First-principles data

SbS2F7 in P1 | HSE06 | computed Eg 2.28 eV